Simulation summary

the gas-phase reaction CHCCHCHCHO → CHCHCCH + HCO | CCSD(T)//PBE0-D3(BJ) (remark: not checked against measurements) | molar reaction enthalpy at 298 K: 409.7 kJ/mol
gas-phase reaction RuCp2 → RuCp + Cp | RPBE//PBE0-D3(BJ) (remark: not checked against measurements) | molar reaction enthalpy at 298 K: 505.7 kJ/mol
gas-phase oxidative addition of SiH2Cl2 to Ir(CH2CHCH2)(CO)2 to form Ir(CH2CHCH2)(SiH2Cl)Cl(CO)2 | PW6B95-D3(BJ)//ωB97X-D3(BJ) (remark: the same calculation in ωB97M-V missed its lab check on transition metals' reaction enthalpies) | ΔH of reaction at 298 K: -24.3 kJ/mol
gas-phase reaction ScCl3 → ScCl2 + Cl | CCSD(T)//PBE0-D3(BJ) (remark: not checked against measurements) | molar reaction enthalpy at 298 K: 499.2 kJ/mol
gas-phase reaction Hf(CH3O)(MeCp)2(CH3) + C6H5OH → Hf(OC6H5)(CH3O)(MeCp)(CH3) + MeCpH, second reactant: a molecular model of a phenolic hydroxyl; surface modeled: an oxidised carbon mask, or a resist; MeCpH: 1-methylcyclopentadiene | PW6B95-D3(BJ)//ωB97X-D3(BJ) (remark: not checked against measurements) | ΔH of reaction at 298 K: -1.0 kJ/mol
gas-phase reaction SnH3Cl → SnH2 + HCl | PBE0-D3(BJ) (remark: not checked against measurements) | enthalpy change of the reaction at 298 K: 166.2 kJ/mol | ΔrS(298 K, 1 bar): 140 J/(mol K)
the gas-phase reaction V(NEt2)4 → V(NHEt)(NEt2)3 + C2H4 | ωB97M-V//PBE0-D3(BJ) (remark: not checked against measurements) | enthalpy change of the reaction at 298 K: 76.1 kJ/mol | ΔG (298 K, 1 bar): 23 kJ/mol | ΔG (500 K, 1 bar): -13 kJ/mol | ΔG (700 K, 1 bar): -49 kJ/mol
gas-phase oxidative addition of SiH2Cl2 to IrCl(CO)2 to form Ir(SiH2Cl)Cl2(CO)2 | CCSD(T)//ωB97X-D3(BJ) (remark: the same calculation in ωB97M-V missed its lab check on transition metals' reaction enthalpies) | ΔH of reaction at 298 K: -74.5 kJ/mol